First-principles data

Task: estimate the r2SCAN+D3(BJ) result for Li substituting for W in 2H-WS2 [P63/mmc] (1 in 8) (remark: doubtful: the moment doesn't fit the electron count, so bands are partly filled on this k-mesh).
Answer: total magnetization of the cell 1.435 μB and highest spin magnetic moment among all atomic sites 0.170 μB

Task: estimate the DFT (PBEsol) result for a neutral vacancy on the O sublattice (site 1 of 3) in βII-Li2MnO4Si (32-site supercell).
Answer: total magnetization of the cell 20 μB and highest spin magnetic moment among all atomic sites 4.064 μB

Task: estimate the r2SCAN+rVV10 result for substitutional F on the O site (4-fold site) in FeO8RbS2 [P-3] (1 in every 24 substituted) (remark: not the ground state).
Answer: total magnetization of the cell 14 μB and highest spin magnetic moment among all atomic sites 3.938 μB

Q: What does DFT (PBEsol) give for substitutional Cr on the Mn site in MnO4Pd [P-1] (1 in every 6 substituted)?
A: The total magnetization of the cell is 1.08 μB and the highest spin magnetic moment among all atomic sites is 2.263 μB.

Task: estimate the LDA+U result for substitutional Cd on the Ti site in orthorhombic BaO3Ti (1 in every 8 substituted) (remark: doubtful).
Answer: total magnetization of the cell 0.269 μB and highest spin magnetic moment among all atomic sites 0.037 μB

Q: What does DFT (PBEsol) give for Bi substituting for Se (next to 3 Mg and 1 Zn) in MgCd2ZnSe4 [P3m1] (1 in 16) (remark: doubtful: the moment doesn't fit the electron count, so bands are partly filled on this k-mesh)?
A: The total magnetization of the cell is 0.778 μB and the highest spin magnetic moment among all atomic sites is 0.258 μB.

Q: What does r2SCAN+D3(BJ) give for a neutral vacancy on the Cl sublattice in AcCl4K [P4/mmm] (24-site supercell)?
A: The total magnetization of the cell is 1 μB and the highest spin magnetic moment among all atomic sites is 0.081 μB.

Task: estimate the DFT (r2SCAN) result for substitutional Hf on the Mo site (site 1 of 2) in β-MgMoO4 [C2/m] (1 in every 4 substituted).
Answer: total magnetization of the cell 2 μB and highest spin magnetic moment among all atomic sites 0.411 μB